Simulation summary

W_In near the a-HfO2/a-In3GaZn2O8 interface, 3.0 Å from interface 1 on the amorphous In3GaZn2O8 side; HSE06 hybrid DFT (remark: one site in one model; the glass itself may hold the carrier; this method missed its lab check); thermodynamic charge-state transition energy (+3/+2) measured from the valence band top of amorphous In3GaZn2O8 1.99 eV